Computed values

DFT-PBEsol run on Sc₃CuSiSe₇ (P6₃, No. 173) finished: calculated smallest direct gap = 1.171 eV
PBEsol+D3(BJ) run on InGa6P4Sb3 (Cm), +1.5% uniaxial strain along [010], other dimensions held (remark: doubtful: the gap is so narrow that the bands may be crossed or inverted) finished: calculated smallest direct gap = 0.058 eV